{"compound": "Mg2ZnO3", "space_group": "Immm", "system": "(010) surface, 6.4 Å film", "method": "rigid-ion Morse (force field)", "surface energy σ [J m⁻²]": 1.07}
{"compound": "Zr8S8Te5Se3", "system": "atomically thin sheet", "method": "HSE06", "remark": "doubtful: the step to a band edge, which was taken from another method's bands, may not hold here", "computed band gap [eV]": 0.00}
{"compound": "VSi2", "space_group": "P3_112", "system": "neutral vanadium-on-silicon antisite defect, Si-rich environment, 27 atoms per supercell", "method": "PBE", "formation energy E_f [eV]": 2.55}
{"compound": "tellurite (TeO2)", "system": "atomically thin sheet, 2-layer", "method": "revPBE+D3(BJ)", "conduction band minimum below the vacuum level [eV]": 3.40}
{"compound": "WMoS3Se", "space_group": "P3m1", "system": "neutral Li_i defect, 24-atom simulation cell, with respect to the elemental phases", "method": "LDA", "remark": "doubtful: it includes the strain energy of another functional's geometry", "formation energy E_f [eV]": -0.69}
{"compound": "Hf2As2BrI", "space_group": "Pmm2", "system": "sheet, 1 layer", "method": "PBE+D3(BJ)", "remark": "doubtful", "mean density of states in a window of roughly ±0.2 eV centred on E_F [states/eV per atom]": 0.083}
{"compound": "InAlN2", "space_group": "I-42d", "system": "Zr_In defect, 1 in every 8 substituted", "method": "SevenNet-l3i5 (machine-learned potential)", "ΔE_sub [eV]": -2.54}
{"compound": "ZnSiO3", "space_group": "C2/m", "system": "N_O defect (next to 2 Si and 1 Zn), 1 in every 18 substituted", "method": "PBEsol", "net magnetic moment of the simulation cell (spin only) [Bohr magnetons]": 1, "largest atomic spin magnetic moment [Bohr magnetons]": 0.542}